Simulation summary

Formula	Space group	System	Functional	Remark	Activation energy for Ir-vacancy-mediated diffusion at equilibrium under Ir-rich conditions, referenced to the most stable site [eV]	Q (V_Ir mechanism, equilibrium, O-rich, from the most stable site) [eV]
IrO2	P42/mnm	dissolved Be, rich limits set by the pure elements or spontaneous vacancies, ignoring other compounds	optB86b-vdW on r²SCAN geometries	the same calculation in r2SCAN missed its lab check; this route is in doubt	6.66	3.82